First-principles data

1. Au2AgZn in R-3m: DFT-LDA (remark: doubtful: it includes the strain energy of another functional's geometry) heat of formation -0.08 eV/atom
2. Hf2Te3SCl4 in Cm: r2SCAN+D3(BJ) heat of formation -1.40 eV/atom
3. Pt7Ni2 in P-31m: HSE06 hybrid DFT (remark: doubtful: it includes the strain energy of another functional's geometry) heat of formation -0.27 eV/atom
4. In4Bi2SeS7 in Cm: r2SCAN meta-GGA heat of formation -0.54 eV/atom